Calculated properties

1. Li2MgSi in F-43m: r2SCAN density 1.72 g/cm³, energy above competing phases 17 meV/atom, cohesive energy 2.65 eV/atom